First-principles data

Crystal & Space group & System & Method & Remark & Result & experiment \\
\hline
hexagonal Ni2AsSe2 & P63/mmc & freestanding sheet, 4 layers & r2SCAN+D3(BJ) & - & mean nearest-neighbor separation 2.372 Å; z_max − z_min of the atomic positions 27.04 Å; mean interlayer distance 7.413 Å & - \\
SrZnO2 & P3121 & - & HSE06 hybrid DFT & - & unit-cell parameter a 5.685 Å; c 6.538 Å; mass per unit volume 5.036 g/cm^3; mean nearest-neighbor separation 2.058 Å; minimum interatomic distance 1.922 Å & - \\
hexagonal Ag2Au3Sr & P6/mmm & neutral silver antisite on the gold site, 36-atom cell, from the pure elements & DFT (PBEsol) & - & defect formation energy 0.29 eV & - \\
orthorhombic In2Ni4LaCa & Pmm2 & neutral lanthanum vacancy, 32-atom cell & DFT (PBEsol) & - & mean density of states in a window of roughly ±0.4 eV centred on EF 0.807 states/eV per atom & - \\
orthorhombic PbO2 (001) & Pnma & 8.5 Å film & r2SCAN meta-GGA & doubtful: the cells may differ in a second way, such as a distortion that only some of them made, so their differences needn't come from the stated change & CBM depth below vacuum 7.63 eV & - \\
SrSiAs2O8 & - & (100) film, about 12 Å thick (on the ordered crystal's own axes) & DFT (PBEsol) & - & electron work function 7.28 eV & - \\
tetragonal Al4NiCo2Ru & P4/mmm & - & DFT-LDA & - & mean density of states in a window of roughly ±0.4 eV centred on EF 0.472 states/eV per atom; max. atomic spin moment ms 0.000 μ_B & - \\
rock-salt InAs & Fm-3m & bismuth-for-arsenic substitution, 1 in 16 & HSE06 hybrid DFT & doubtful & mean density of states in a window of roughly ±0.4 eV centred on EF 0.483 states/eV per atom & - \\
orthorhombic In2RhLa & Cmcm & iron-for-rhodium substitution, 1 in 8 & r2SCAN meta-GGA & - & energy of substitution 2.43 eV & - \\
cubic Cu3N & Pm-3m & - & HSE06 hybrid DFT & - & calculated widest DOS gap near the Fermi level EF 0.951 eV; calculated electronic gap between occupied and empty levels 0.951 eV & band gap = 1.75 eV \\
tetragonal In6PAs3Sb2 & P-4m2 & neutral arsenic antisite on the antimony site, 24-atom cell, from the pure elements & DFT (PBEsol) & - & defect formation energy -0.32 eV & - \\
rhombohedral InZn2La4 (10-11) & R-3m & 8.9 Å film & HSE03 & - & mean density of states in a window of roughly ±0.2 eV centred on EF 0.728 states/eV per atom & - \\
SiGe & P4122 & (001) surface, 6.9 Å film, hydrogen-capped & HISS & - & CBM depth below vacuum 3.21 eV & - \\
tetragonal ZnAl3Mn4 & I4/mmm & - & DFT (PBEsol) & - & bulk modulus B0 141 GPa & - \\
tetragonal ordered In0.4Ga0.6Sb & I-4m2 & - & PET-MAD-S 1.6 (machine-learned potential) & - & bulk modulus B0 45 GPa & - \\
tetragonal AuPd2Pt9 & P4/mmm & neutral palladium antisite on the platinum site (site 1 of 4), 24-atom cell & DFT-LDA & - & mean density of states in a window of roughly ±0.4 eV centred on EF 1.505 states/eV per atom & - \\